When a Cl_O-F_O pair in α-alumina (charge +1, spin 1/2, about C1 symmetry, nucleus: O with 4 Al at 1.83 to 2.04 Å, 2.04 Å from the atom with the most spin) is calculated with HSE06 hybrid DFT (remark: this charge is never the stable one), the PAW-sphere p spin population of the atom is 0.048 electrons.